r²SCAN predicts that Fe2Ga2Ge3 [P-4m2] has a mass per unit volume of 6.23 g/cm3, a formation energy with respect to competing phases of 70 meV per atom, a cohesive energy (E_coh) of 3.80 eV atom⁻¹ and a N(EF) of 0.31 per eV per atom.
r2SCAN+U gives Fe3GaO6 [Pna21] a mass per unit volume of 5.22 g/cm3 and a formation energy with respect to competing phases of 15 meV per atom.
r2SCAN+U predicts that CuFeHf2O6 [P21/c] has a mass per unit volume of 7.53 g/cm3 and a formation energy with respect to competing phases of 85 meV per atom.
r2SCAN+U predicts that Sr2YMn2FeO9 [P21/c] has a mass per unit volume of 5.70 g/cm3 and a formation energy with respect to competing phases of 15 meV per atom.
r²SCAN gives Zn3MnVN4 [Pmn21] a mass per unit volume of 5.54 g/cm3, a formation energy with respect to competing phases of 76 meV per atom, a cohesive energy (E_coh) of 3.95 eV atom⁻¹ and a N(EF) of 0.12 per eV per atom.
r²SCAN predicts that TiCrB4 [P6/mmm] (no spin) has a mass per unit volume of 4.99 g/cm3, a cohesive energy (E_coh) of 6.15 eV atom⁻¹ and a N(EF) of 0.497 per eV per atom.
r²SCAN predicts that ScIn2N3 [Pnma] has a mass per unit volume of 6.31 g/cm3, a formation energy with respect to competing phases of 262 meV per atom and a cohesive energy (E_coh) of 4.40 eV atom⁻¹.
r²SCAN gives SrRh2Se4 [P2/c] a mass per unit volume of 6.35 g/cm3, a formation energy with respect to competing phases of 178 meV per atom, a cohesive energy (E_coh) of 4.12 eV atom⁻¹ and a N(EF) of 0.03 per eV per atom.
r²SCAN gives Cr2InSi [P1] a mass per unit volume of 6.32 g/cm3, a formation energy with respect to competing phases of 147 meV per atom, a cohesive energy (E_coh) of 3.51 eV atom⁻¹ and a N(EF) of 0.54 per eV per atom.
r2SCAN+rVV10 gives AgRuO(PO4) [Pnna] a mass per unit volume of 5.24 g/cm3, a formation energy with respect to competing phases of 29 meV per atom and a cohesive energy (E_coh) of 4.97 eV atom⁻¹.
r2SCAN+rVV10 gives Mg4(BH4)(BO3)2F [P21/c] a mass per unit volume of 2.60 g/cm3, a formation energy with respect to competing phases of 128 meV per atom and a cohesive energy (E_coh) of 5.04 eV atom⁻¹.
r2SCAN+U gives Fr2NiFeO4 [P21/m] a mass per unit volume of 6.81 g/cm3 and a formation energy with respect to competing phases of 38 meV per atom.
r2SCAN+U gives PdTiO2 [P21/m] a mass per unit volume of 6.21 g/cm3, a formation energy with respect to competing phases of 72 meV per atom and a N(EF) of 0.35 per eV per atom.
r2SCAN+rVV10 predicts that SnRu2Se4 [Aea2] (non-spin-polarized) has a mass per unit volume of 7.27 g/cm3 and a cohesive energy (E_coh) of 4.21 eV atom⁻¹.
r2SCAN+U gives FeMoF7 [Imma] a mass per unit volume of 3.42 g/cm3 and a formation energy with respect to competing phases of 43 meV per atom.
Measurements on CsAu (Pm-3m) find a density of 7.065 g/cm³ (CsCl type). r²SCAN gives CsCl-type cesium auride [Pm-3m] a mass per unit volume of 7.02 g/cm3, a formation energy with respect to competing phases of 6 meV per atom and a cohesive energy (E_coh) of 2.41 eV atom⁻¹.
r²SCAN predicts that Mo5N4 [R3m] has a mass per unit volume of 9.25 g/cm3, a formation energy with respect to competing phases of 26 meV per atom, a cohesive energy (E_coh) of 5.72 eV atom⁻¹ and a N(EF) of 0.40 per eV per atom.
r2SCAN+rVV10 gives Pd3InAs3 [Pmn21] a mass per unit volume of 8.67 g/cm3, a formation energy with respect to competing phases of 46 meV per atom, a cohesive energy (E_coh) of 3.99 eV atom⁻¹ and a N(EF) of 0.25 per eV per atom.
r2SCAN+U predicts that NbMoO4 [Pca21] has a mass per unit volume of 5.82 g/cm3 and a formation energy with respect to competing phases of 47 meV per atom.
When CoSe2 (Pa-3) is measured, the density is 7.1618 g/cm³ (300 K). r2SCAN+rVV10 predicts that CoSe2 [P-3m1] has a mass per unit volume of 6.77 g/cm3, a cohesive energy (E_coh) of 3.77 eV atom⁻¹ and a N(EF) of 0.547 per eV per atom.
r2SCAN+rVV10 predicts that Ag5S3 [P-1] has a mass per unit volume of 6.74 g/cm3, a formation energy with respect to competing phases of 39 meV per atom and a cohesive energy (E_coh) of 3.20 eV atom⁻¹.
r2SCAN+rVV10 predicts that YCoGaTe5 [P3m1] has a mass per unit volume of 6.21 g/cm3, a formation energy with respect to competing phases of 128 meV per atom, a cohesive energy (E_coh) of 3.70 eV atom⁻¹ and a N(EF) of 0.28 per eV per atom.
r2SCAN+rVV10 gives Ga2Ge3Bi5 [R-3m] a mass per unit volume of 7.51 g/cm3, a formation energy with respect to competing phases of 138 meV per atom, a cohesive energy (E_coh) of 2.96 eV atom⁻¹ and a N(EF) of 0.14 per eV per atom.
r²SCAN predicts that palladium aluminate [P21/c] has a mass per unit volume of 5.18 g/cm3, a formation energy with respect to competing phases of 156 meV per atom and a cohesive energy (E_coh) of 5.61 eV atom⁻¹.
SCAN gives SrZr2As3 [P-3m1] a mass per unit volume of 5.94 g/cm3 and a N(EF) of 0.33 per eV per atom.
r2SCAN+rVV10 predicts that ScZrO2N [Ibca] has a mass per unit volume of 4.86 g/cm3, a formation energy with respect to competing phases of 40 meV per atom and a cohesive energy (E_coh) of 7.29 eV atom⁻¹.
r²SCAN predicts that SrMn2N2 [I4/mmm] has a mass per unit volume of 5.57 g/cm3, a formation energy with respect to competing phases of 63 meV per atom and a cohesive energy (E_coh) of 4.21 eV atom⁻¹.
r2SCAN+U+rVV10 gives Cu3FeGaRh3O9 [P3m1] a mass per unit volume of 6.63 g/cm3 and a formation energy with respect to competing phases of 29 meV per atom.
r²SCAN gives FeScAlVN4 [Pc] a mass per unit volume of 4.41 g/cm3, a formation energy with respect to competing phases of 181 meV per atom and a cohesive energy (E_coh) of 5.66 eV atom⁻¹.
rev-vdW-DF2 predicts that Ge2SeS [R3m] has a mass per unit volume of 4.88 g/cm3 and a formation energy with respect to competing phases of 22 meV per atom.
r²SCAN gives Sr3RuO5 [Pnnm] a mass per unit volume of 5.63 g/cm3, a formation energy with respect to competing phases of 11 meV per atom, a cohesive energy (E_coh) of 5.36 eV atom⁻¹ and a N(EF) of 0.26 per eV per atom.
r2SCAN+rVV10 gives FeScAlCrTe6 [P21/c] a mass per unit volume of 5.22 g/cm3, a formation energy with respect to competing phases of 49 meV per atom and a cohesive energy (E_coh) of 3.75 eV atom⁻¹.